DFT results

Calculations on TiTaMoO6 [P-31c] with r²SCAN+U yield a bulk over shear modulus of 1.95, a longitudinal sound speed of 6.96 km/s, a transverse sound speed of 3.84 km/s, a mean sound speed of 4.28 km/s, a Debye temperature of 567 K and a minimum lattice thermal conductivity of 1.6 W/(m K). Calculations on cubic InTlRb$_{2}$F$_{6}$ [No. 225] with DFT-HSE06 yield a calculated band gap of 4.90 eV. Calculations on C4H4N6O7 [P-1] with r²SCAN+rVV10 yield an electrons per atom (filled shells, C 2p) of 2.4, a band centre from the valence band top (filled shells, C 2p) of -4.60 eV, an electrons per atom (filled shells, H 1s) of 0.6, a band centre from the valence band top (filled shells, H 1s) of -4.54 eV, an electrons per atom (filled shells, O 2p) of 4.3 and a band centre from the valence band top (filled shells, O 2p) of -3.45 eV. With DFT-r2SCAN, we obtain for orthorhombic Ir$_{2}$Ni$_{2}$W$_{3}$ [No. 65] a width of hyperbolic range of 0.00 eV and a mean interband ε2 from 800 to 2500 nm of 49. Calculations on cubic double perovskite barium holmium tantalate with DFT-r2SCAN (remark: 4f levels left out) yield a gap slope with pressure of 14.0 meV/GPa, a calculated gap slope with log volume of -2.18 eV, a calculated least direct gap slope with log volume of -2.18 eV and a hydrostatic bulk modulus of 156 GPa. Calculations on orthorhombic Ga$_{6}$La$_{4}$O$_{15}$ [No. 46] with DFT-HSE06 yield a calculated least direct gap of 4.73 eV and a calculated band gap with spin-orbit coupling of 4.73 eV. Calculations on rhombohedral Ga$_{8}$Zn$_{6}$Ag [No. 148] with DFT-r2SCAN yield a resistivity times mean free path along worst axis of 12.1 ×10⁻¹⁶ Ω m². Calculations on rhombohedral Co$_{15}$Ti$_{2}$Y$_{2}$ [No. 166] with DFT-r2SCAN yield a states at the Fermi level per eV per atom of its element (Y 4d) of 0.43, a states at the Fermi level per eV per atom of its element (Ti 3d) of 0.72 and a states at the Fermi level per eV per atom of its element (Co 3d) of 0.53.